Computed values

monoclinic ZrO₂, nearest-neighbor Ga_{Zr}–Ga_{Zr} pair, charge -1, spin 1/2, about C1 symmetry, nucleus: O with 1 Ga at 1.91 Å and 2 Zr at 2.10 to 2.13 Å, 2.77 Å from the atom with the most spin
functional: PBEsol on HSE06 geometries
remark: this charge is never the stable one
isotropic ¹⁷O hyperfine coupling a: -2.55 MHz
axial ¹⁷O hyperfine coupling b (A∥ = a + 2b): -3.98 MHz
quadrupole coupling eQVzz/h of ¹⁷O: -3.26 MHz
net spin on the atom (in its Voronoi cell): 0.022 electrons

α-quartz SiO₂ [P3₂21], nearest-neighbor N_{O}–Naᵢ pair, charge -1, spin 1/2, about C1 symmetry, nucleus: O with 2 Si at 1.59 to 1.76 Å and 1 Na at 2.27 Å, 1.76 Å from the atom with the most spin
functional: DD-PBE0 on HSE06 geometries
remark: this charge is never the stable one
isotropic ¹⁷O hyperfine coupling a: -172 MHz
axial ¹⁷O hyperfine coupling b (A∥ = a + 2b): -16.5 MHz
quadrupole coupling eQVzz/h of ¹⁷O: -4.87 MHz
net spin on the atom (in its Voronoi cell): 0.121 electrons

β-Ga2O3 [C2/m], Be on Ga's site next to Ca on Ga's site, charge -1, spin 1/2, on the Ga site with 4 O at a mean 1.84 Å and the Ga site with 6 O at a mean 2.00 Å, about C1 symmetry, nucleus: O with 3 Ga at 1.84 to 1.95 Å, 2.76 Å from the atom with the most spin
functional: HSE06
isotropic ¹⁷O hyperfine coupling a: -3.08 MHz
axial ¹⁷O hyperfine coupling b (A∥ = a + 2b): -3.55 MHz
quadrupole coupling eQVzz/h of ¹⁷O: 6.87 MHz
field-gradient asymmetry η: 0.12
net spin on the atom (in its Voronoi cell): 0.017 electrons
net s spin on the atom (in its PAW sphere): 0.001 electrons

cubic Y2O3 [Ia-3], interstitial O next to interstitial O, charge +1, spin 1/2, about C1 symmetry, nucleus: O with 1 O at 1.32 Å and 3 Y at 2.33 to 2.64 Å, 1.32 Å from the atom with the most spin
functional: HSE06
isotropic ¹⁷O hyperfine coupling a: -30.7 MHz
axial ¹⁷O hyperfine coupling b (A∥ = a + 2b): -66.9 MHz
quadrupole coupling eQVzz/h of ¹⁷O: -15.0 MHz
field-gradient asymmetry η: 0.86
net spin on the atom (in its Voronoi cell): 0.374 electrons
net s spin on the atom (in its PAW sphere): 0.006 electrons

ferroelectric orthorhombic HfO₂, nearest-neighbor Sr_{Hf}–Sr_{Hf} pair, charge 0, spin 1, about C1 symmetry, nucleus: O with 3 Hf at 2.12 to 2.22 Å and 1 O at 2.23 Å, 5.15 Å from the atom with the most spin
functional: DD-PBE0 on HSE06 geometries
remark: the electron may be partly the host's own
isotropic ¹⁷O hyperfine coupling a: -28.2 MHz
axial ¹⁷O hyperfine coupling b (A∥ = a + 2b): -36.6 MHz
quadrupole coupling eQVzz/h of ¹⁷O: -6.07 MHz
net spin on the atom (in its Voronoi cell): 0.451 electrons

theta-Al2O3 [C2/m], Ga on Al's site next to Hf on Al's site, charge 0, spin 1/2, on the Al site with 4 O at a mean 1.77 Å and the Al site with 6 O at a mean 1.93 Å, about C1 symmetry, nucleus: O with 1 Al at 1.79 Å, 1 Ga at 1.87 Å and 1 Hf at 2.02 Å, 2.02 Å from the atom with the most spin
functional: r2SCAN on HSE06 geometries
remark: this charge is never the stable one; in a test radical the isotropic part was over 25% off the all-electron value
isotropic ¹⁷O hyperfine coupling a: -79.6 MHz
axial ¹⁷O hyperfine coupling b (A∥ = a + 2b): -15.0 MHz

HfZrO4 [Pc], Sc on Hf's site next to Si on Hf's site, polar orthorhombic phase, Hf and Zr in alternate (001) planes, charge 0, spin 1/2, about C1 symmetry, nucleus: O with 1 Sc at 2.04 Å, 1 Zr at 2.10 Å and 1 Hf at 2.17 Å, 2.93 Å from the atom with the most spin
functional: PBEsol on HSE06 geometries
remark: a lower, rearranged state exists
isotropic ¹⁷O hyperfine coupling a: -3.70 MHz
axial ¹⁷O hyperfine coupling b (A∥ = a + 2b): -5.48 MHz
quadrupole coupling eQVzz/h of ¹⁷O: 1.16 MHz
net spin on the atom (in its Voronoi cell): 0.034 electrons

zircon-type HfSiO₄, nearest-neighbor B_{Si}–Y_{Hf} pair, charge -1, spin 1/2, about Cs symmetry, nucleus: O with 1 B at 1.48 Å, 1 Hf at 2.20 Å and 1 Y at 2.44 Å, with the most spin
functional: PBEsol on HSE06 geometries
isotropic ¹⁷O hyperfine coupling a: -24.7 MHz
axial ¹⁷O hyperfine coupling b (A∥ = a + 2b): -68.1 MHz
net spin on the atom (in its Voronoi cell): 0.433 electrons

A-La₂O₃, nearest-neighbor Si_{La}–Sr_{La} pair, charge +1, spin 1/2, about C1 symmetry, nucleus: O with 4 La at 2.37 to 2.45 Å, 2.88 Å from the atom with the most spin
functional: HSE06
remark: a lower, rearranged state exists
isotropic ¹⁷O hyperfine coupling a: -4.50 MHz
axial ¹⁷O hyperfine coupling b (A∥ = a + 2b): -5.85 MHz
quadrupole coupling eQVzz/h of ¹⁷O: -0.81 MHz
field-gradient asymmetry η: 0.12
net spin on the atom (in its Voronoi cell): 0.032 electrons
net s spin on the atom (in its PAW sphere): 0.001 electrons

rutile SnO2 [P42/mnm], Ni on Sn's site, charge +1, spin 1/2, about C2v symmetry, nucleus: O with 1 Ni at 1.93 Å and 2 Sn at 2.30 Å, with the most spin
functional: HSE06
isotropic ¹⁷O hyperfine coupling a: -60.4 MHz
axial ¹⁷O hyperfine coupling b (A∥ = a + 2b): -132 MHz
quadrupole coupling eQVzz/h of ¹⁷O: -12.1 MHz
field-gradient asymmetry η: 0.58
net spin on the atom (in its Voronoi cell): 0.916 electrons
net s spin on the atom (in its PAW sphere): 0.014 electrons